Calculated properties

| crystal | space group | system | method | remark | result |
|---|---|---|---|---|---|
| TlTaWMoSe6 | P-6 | (0001) surface | HSE06, as a correction to r2SCAN+rVV10 | - | HSE06 ionization potential of the most stable surface 3.82 eV; electron affinity χ calculated with HSE06 2.54 eV |
| Er3Co2Ge3 | Cmcm | - | DFT-r2SCAN | - | incompressibility 105 GPa |
| Cu3Be3AlSiTe8 | P-4, #81 | - | r2SCAN+rVV10 | - | magnetization M 0.00 μ_B/atom |
| W3Mo | Cmcm | - | DFT-r2SCAN | - | G 152 GPa; E-modulus 393 GPa |
| Na6Ga2O4(O2)2He | P1, #1 | NSP calculation | DFT-r2SCAN | - | volume per atom 12.9 Å³/atom |
| Hf9W4Se | P63/mmc | - | DFT-r2SCAN | - | G 64 GPa; E-modulus 167 GPa |
| MgIn2Se2S2 | Imma | - | r2SCAN+rVV10 | - | volume per atom 23.7 Å³/atom |
| HfCu2As2 | P-3m1, #164 | - | r2SCAN+rVV10 | - | enthalpy of formation -0.52 eV/atom |
| CdCl2-type NiO2 | - | neutral V_O defect, O-rich chemical potentials | r2SCAN+U | - | ΔEf 1.83 eV |
| LaV15F48 | R-3, #148 | - | DFT-HSE06 | - | calculated band-gap energy 2.95 eV |
| AgScHfO4(001) | Pmc21, #26 | - | DFT-r2SCAN | may be polar | surface energy 0.98 J/m2 |
| Ac2NTe | P4/nmm | (100) surface | DFT-r2SCAN | - | surface energy 0.49 J/m2 |
| Nb2AuN(001) | Cmcm, #63 | - | DFT-PBEsol | - | surface energy 1.99 J/m2 |
| Sn2GeO6(110) | P42/mnm, #136 | - | DFT-r2SCAN | - | surface energy 1.22 J/m2 |
| AgCo7Au8O16 | P-3m1, #164 | - | r2SCAN+U | - | volume per atom 11.3 Å³/atom |
| CaTe(10-12) | P63/mmc, #194 | - | DFT-r2SCAN | - | surface energy 0.55 J/m2 |
| In4Se3 | Pnnm, #58 | - | r2SCAN+rVV10 | - | mass density 5.95 g cm⁻³; energy above the convex hull of competing phases 8 meV/atom; cohesive energy 3.21 eV/atom |
| Hg5Cd5Te2S8 | P21, #4 | - | DFT-r2SCAN | - | mass density 6.30 g cm⁻³; energy above the convex hull of competing phases 31 meV/atom; cohesive energy 2.28 eV/atom |
| CdSiN2(100) | Pna21, #33 | - | DFT-r2SCAN | on (100), C next to Cd, H to N | adsorption energy ΔE_ads of CH4 dissociated into neighboring fragments, calculated with r2SCAN -0.98 eV |
| ordered Mg0.5Zn0.5As | P21/c, #14 | - | r2SCAN+rVV10 | - | volume per atom 20.5 Å³/atom |
| CsNb16Si4Te8Se8 | P4/m, #83 | - | r2SCAN+rVV10 | - | mass density 5.94 g cm⁻³; energy above the convex hull of competing phases -15 meV/atom; cohesive energy 5.49 eV/atom; total DOS at the Fermi energy 0.09 per eV per atom |
| Sc3CO2 | C2/c | - | DFT-PBEsol | - | mass density 4.38 g cm⁻³; energy above the convex hull of competing phases -44 meV/atom; total DOS at the Fermi energy 0.21 per eV per atom |
| Y2CBr2(0001) | P-3m1, #164 | against: TiO2 | r2SCAN+rVV10 | - | ionisation energy I at the semilocal level 5.87 eV; semi-local DFT electron affinity (EA) 4.75 eV |
| Al2VO4 | P4122 | - | DFT-r2SCAN | - | mass density 4.21 g cm⁻³; energy above the convex hull of competing phases 36 meV/atom; cohesive energy 6.31 eV/atom |
| Cu9Ta8O24 | C2/m, #12 | - | DFT-r2SCAN | - | mass density 7.11 g cm⁻³; energy above the convex hull of competing phases 80 meV/atom; cohesive energy 6.25 eV/atom; total DOS at the Fermi energy 0.17 per eV per atom |
| NbNiSn | F-43m, #216 | - | DFT-r2SCAN | - | calculated band-gap energy 0.00 eV |
| HfSnSe3 | Pnma | (102) surface | r2SCAN+rVV10 | - | surface energy 0.27 J/m2 |
| Ti8N7 | P-1, #2 | - | DFT-r2SCAN | - | magnetization M 0.00 μ_B/atom |
| Bi2CuHf4S11Cl | P21/m, #11 | - | DFT-PBEsol | - | magnetization M 0.00 μ_B/atom |
| MoZn4In7Sn4Sb15Br | P1, #1 | - | r2SCANh | - | enthalpy of formation -0.14 eV/atom |
| ordered Mg0.5Hg0.5Te | R-3m, #166 | - | r2SCAN+rVV10 | - | volume per atom 35.1 Å³/atom |
| Sr2GaTaO6 | I4/m, #87 | Hf_Ga defect | the study of a defect in HSE06 (with r2SCAN's lattice and size correction) | - | ionisation energy of the Hf donor (E_CBM − ED) from HSE06 0.51 eV; HSE06 trap depth of the deepest defect level, relative to the nearest band edge 0.51 eV |